Calculated properties

[Ge(OH)3]⁻(aq), trigonal-pyramidal shape, multiplicity 1
functional: B3LYP-D4/C-PCM with no outer waters
d_min(Ge–OH): 1.905 Å
length of the longest germanium–hydroxide bond: 1.927 Å